Within GGA-PBE, TiVO$_{4}$ (Pc) is found to have a mean distance from V to its 6 nearest neighbours of 1.943 Å.